Calculated properties

HSE06-D3(BJ)//r2SCAN+rVV10 with a ωB97M-V cluster correction run on H-Si(110) surface with each top Si atom singly terminated, etch step (*Si)(*SiH)2SiH + HCl(g) → (*Si)(*SiH)SiHCl + *SiH2 (HCl breaking the Si-Si chain bond), 1.25 nm² cell (remark: r2SCAN+rVV10 missed its lab check on barriers) finished: E(TS) − E(adsorbed reactants) = 1.99 eV, relative TS energy (separated reactants = 0) = 1.85 eV, backward barrier = 1.85 eV, ΔE‡_overall (maximum of Ej − Ei with state j after state i) = 1.99 eV
optB88-vdW//r2SCAN+rVV10 run on clean TiN(100), reaction C2H5O* + H2 → EtOH + H* at a full inhibitor layer of ethanol (bound by EtOH → C2H5O* + ½ H2; 6.7 per nm²), 1.78 nm² cell (remark: r2SCAN+rVV10 missed its lab check on layers' densities and losses) finished: ETS − EIS, with the adsorbed state as initial state (IS) = 0.49 eV, ETS − E(separated reactants) = 0.52 eV, energy of the adsorbed products relative to the separated reactants = 0.46 eV, overall reaction energy, separated reactants to separated products = 2.17 eV, gaseous product desorption energy = 1.71 eV
r2SCAN+rVV10 run on otherwise H-covered Si(001)-2×1, reaction Ge2H6(g) → GeH3* + GeH3* (dissociative adsorption; GeH3 goes to the Si atom and GeH3 to the P atom) at the two atoms of one dimer (bare Si and bare P), 2.36 nm² cell (remark: this method missed its lab check on barriers) finished: surface reaction barrier from the adsorbed reactant, E_act = 0.61 eV, saddle-point energy relative to the separated reactants = 0.20 eV, reverse activation barrier Ea(rev) = 0.99 eV, overall barrier height, largest energy difference between any state and a later, higher one = 0.61 eV
RPBE//r2SCAN+rVV10 run on bare NiO(100), etch step *Ni + *OH + HBr(g) → *Ni-Br + H2O(g) (HBr turning OH into H2O; once the site has reacted with 1 HBr), 1.38 nm² cell (remark: not checked against measurements; a barrierless path may exist; no Hubbard U) finished: forward activation barrier starting from the adsorbed reactant = 0.50 eV, transition-state energy vs. reactants at infinite separation = 0.43 eV, reverse activation energy from the adsorbed products = 0.37 eV